Simulation summary

formula; experiment; theory; Poisson's ratio (Hill average); longitudinal speed of sound in a polycrystal [km/s]; transverse speed of sound in a polycrystal [km/s]; elastic Debye temperature [K]
B1 CdS; "CdS (P63mc): Poisson's ratio = 0.38; CdS (hexagonal, point group 6mm, P63mc): transverse speed of sound = 1800 m/s (single crystal, shear mode); CdS (wurtzite, P63mc): longitudinal speed of sound = 4.24 km/s, Debye temperature = 219 K (0 K)"; DFT-r2SCAN; 0.304; 4.739; 2.514; 306.2